First-principles data

| formula | symmetry | case | functional | remark | substitutional energy [eV] |
|---|---|---|---|---|---|
| Ga4NPAs2 | No. 38 | Te incorporated on the As sublattice, 1-in-8 replacement | HSE06 hybrid DFT | doubtful: it includes the strain energy of another functional's geometry | 0.4 |